According to r²SCAN, Ga3Al2P3As2 (Imm2, no. 44) (with the lattice vectors of In3Al2P3As2) has a lowest zone-center optical phonon frequency (negative if imaginary) of 67.22 cm⁻¹.